DFT results

We ran DFT (PBE) on the (100) surface of ZrCuSiAs [P4/nmm] (9.1 Å film) and found that its electronic DOS in a window of about ±0.2 eV centered on the Fermi energy is 0.401 states/eV per atom.